Computed values

Q: What does HSE06+D3(BJ) give for In substituting for Sn (next to 6 S) in ZrSnS2Te2 [P3m1] (1 in 8)?
A: The D(E) averaged from about 0.4 eV below to about 0.4 eV above EF is 0.186 states/eV per atom.

Task: estimate the HSE12s result for YCu4Ga8 [C2/m].
Answer: D(E) averaged from about 0.4 eV below to about 0.4 eV above EF 0.234 states/eV per atom

Task: estimate the r2SCAN result for substitutional Mg on the Mn site (Mg_Mn) in AlB2-type MnB2 [P6/mmm] (sublattice concentration 1/8).
Answer: D(E) averaged from about 0.4 eV below to about 0.4 eV above EF 0.173 states/eV per atom, spin polarization P close to the Fermi level -8.79 %, net magnetic moment of the simulation cell (spin only) 4.401 Bohr magnetons and largest atomic spin magnetic moment 3.306 Bohr magnetons

Q: What does HSE06+D3(BJ) give for RuCl2Br [Cc]?
A: The D(E) averaged from about 0.4 eV below to about 0.4 eV above EF is 0.390 states/eV per atom.

Task: estimate the GFN1-xTB (tight binding) result for a neutral vacant Sn site (Va_Sn) in ordered Sn0.125Ge0.75Si0.125 [R3] (supercell of 32 atoms).
Answer: D(E) averaged from about 0.4 eV below to about 0.4 eV above EF 0.362 states/eV per atom

Task: estimate the vdW-DF-cx result for VMoS2TeSe [Pm].
Answer: D(E) averaged from about 0.4 eV below to about 0.4 eV above EF 0.330 states/eV per atom, spin polarization P close to the Fermi level -25.54 % and largest atomic spin magnetic moment 0.748 Bohr magnetons

Task: estimate the OFR2 result for a neutral vacant Rh site (Va_Rh) in RhFe7 [Im-3m] (supercell of 32 atoms).
Answer: D(E) averaged from about 0.4 eV below to about 0.4 eV above EF 0.903 states/eV per atom, spin polarization P close to the Fermi level -20.45 %, net magnetic moment of the simulation cell (spin only) 75.93 Bohr magnetons and largest atomic spin magnetic moment 2.781 Bohr magnetons

Task: estimate the PBEsol result for a neutral vacant Ni site (Va_Ni) in Ni2CoFe [P4/mmm] (supercell of 32 atoms).
Answer: D(E) averaged from about 0.4 eV below to about 0.4 eV above EF 0.888 states/eV per atom, spin polarization P close to the Fermi level -45.95 %, net magnetic moment of the simulation cell (spin only) 43.99 Bohr magnetons and largest atomic spin magnetic moment 2.764 Bohr magnetons

Q: What does vdW-DF2 give for a neutral La antisite on the Ru site (La_Ru) (7-fold site) in Pt2Ru3La8 [P-1] (supercell of 26 atoms)?
A: The D(E) averaged from about 0.4 eV below to about 0.4 eV above EF is 0.961 states/eV per atom.

Q: What does r2SCAN give for a neutral Si vacancy (site 5 of 5) in Si5C [P2/m] (48-atom cell)?
A: The D(E) averaged from about 0.4 eV below to about 0.4 eV above EF is 0.114 states/eV per atom.

Q: What does PBEsol give for substitutional Hf on the Ca site (Hf_Ca) (8-fold site) in Ag5MgCa4 [P4/mmm] (sublattice concentration 1/16)?
A: The D(E) averaged from about 0.4 eV below to about 0.4 eV above EF is 0.585 states/eV per atom.

Task: estimate the HSE06+D3(BJ) result for Ta7Se12 [C2/m].
Answer: D(E) averaged from about 0.4 eV below to about 0.4 eV above EF 0.347 states/eV per atom

Task: estimate the HSE06 result for a neutral vacant Te site (Va_Te) (site 2 of 4) in In5ZnTe8 [C2] (supercell of 28 atoms).
Answer: D(E) averaged from about 0.4 eV below to about 0.4 eV above EF 0.036 states/eV per atom

Q: What does v2-sregTM give for Pd2Ta3 [I4/mmm]?
A: The D(E) averaged from about 0.4 eV below to about 0.4 eV above EF is 0.733 states/eV per atom.

Q: What does PBEsol give for a neutral vacant Hf site (Va_Hf) in Zn2Rh4HfMg [P4/mmm] (supercell of 32 atoms)?
A: The D(E) averaged from about 0.4 eV below to about 0.4 eV above EF is 0.595 states/eV per atom.

Task: estimate the LDA result for substitutional S on the Te site (S_Te) (next to 1 Ge and 2 Sb) in a sheet of GeSbTe3 (16.7% S doping).
Answer: D(E) averaged from about 0.4 eV below to about 0.4 eV above EF 0.489 states/eV per atom

Q: What does vdW-DF-cx give for a neutral vacant Ti site (Va_Ti) in Al3Ru6TaTi2 [P-3m1] (supercell of 36 atoms)?
A: The D(E) averaged from about 0.4 eV below to about 0.4 eV above EF is 0.700 states/eV per atom.

Task: estimate the HSEsol result for Al4Pt5PdCa2 [Cmmm] (remark: doubtful).
Answer: D(E) averaged from about 0.4 eV below to about 0.4 eV above EF 0.205 states/eV per atom

Task: estimate the PBEsol result for In3BiTe4 [I4/mmm].
Answer: D(E) averaged from about 0.4 eV below to about 0.4 eV above EF 0.472 states/eV per atom

Task: estimate the LDA result for a neutral vacant N site (Va_N) in antiperovskite TlCa3N (supercell of 40 atoms).
Answer: D(E) averaged from about 0.4 eV below to about 0.4 eV above EF 0.712 states/eV per atom

Task: estimate the r2SCAN result for In substituting for Al (next to 6 Al, 2 Ir and 5 Pd) in IrPd3Al4 [R3] (1 in 16).
Answer: D(E) averaged from about 0.4 eV below to about 0.4 eV above EF 0.366 states/eV per atom

Task: estimate the r2SCAN result for a neutral vacant Rh site (Va_Rh) (site 1 of 3) in Rh5Ba2Ge4 [Fmmm] (supercell of 33 atoms).
Answer: D(E) averaged from about 0.4 eV below to about 0.4 eV above EF 0.410 states/eV per atom

Task: estimate the r2SCAN+rVV10 result for a neutral Al antisite on the Cu site (Al_Cu) (next to 4 Al, 6 Cu and 2 Ni) in Al2Cu5Ni [P4/mmm] (supercell of 32 atoms).
Answer: D(E) averaged from about 0.4 eV below to about 0.4 eV above EF 0.321 states/eV per atom

Q: What does PBEsol give for substitutional Se on the Te site (Se_Te) in InLa5Te4 [I4/m] (sublattice concentration 1/16)?
A: The D(E) averaged from about 0.4 eV below to about 0.4 eV above EF is 0.557 states/eV per atom.

Task: estimate the r2SCAN result for substitutional Fe on the vanadium site (Fe_V) in D022 Pt3V [I4/mmm] (sublattice concentration 1/9).
Answer: D(E) averaged from about 0.4 eV below to about 0.4 eV above EF 0.879 states/eV per atom, spin polarization P close to the Fermi level 32.02 %, net magnetic moment of the simulation cell (spin only) 11.97 Bohr magnetons and largest atomic spin magnetic moment 3.550 Bohr magnetons

Task: estimate the r2SCAN+SOC result for a neutral Y interstitial in YPd2Si [P63/mmc] (32-atom cell).
Answer: D(E) averaged from about 0.4 eV below to about 0.4 eV above EF 0.479 states/eV per atom

Task: estimate the HSEsol result for Sn4Au3CaBa2 [P-4m2].
Answer: D(E) averaged from about 0.4 eV below to about 0.4 eV above EF 0.414 states/eV per atom

Q: What does HSE06 give for a neutral C interstitial in LaRhAl4Si2 [P4/mmm] (32-atom cell)?
A: The D(E) averaged from about 0.4 eV below to about 0.4 eV above EF is 0.215 states/eV per atom.

Task: estimate the rVV10+SOC result for YSc2Ti3Pt3 [Amm2].
Answer: D(E) averaged from about 0.4 eV below to about 0.4 eV above EF 1.071 states/eV per atom and mixing energy relative to ScTiPt and YTiPt in the P-62m structure 4.103 meV/atom

Task: estimate the r2SCAN result for a neutral vacant Sn site (Va_Sn) in SnAgY2 [P4/mmm] (supercell of 32 atoms).
Answer: D(E) averaged from about 0.4 eV below to about 0.4 eV above EF 0.791 states/eV per atom

Task: estimate the r2SCAN result for Cu3Sr2S3O2 [Imm2].
Answer: D(E) averaged from about 0.4 eV below to about 0.4 eV above EF 0.429 states/eV per atom

Task: estimate the r2SCAN result for substitutional Sr on the La site (Sr_La) (14-fold site) in Ga2NiPd3La2 [P3m1] (sublattice concentration 1/8).
Answer: D(E) averaged from about 0.4 eV below to about 0.4 eV above EF 0.553 states/eV per atom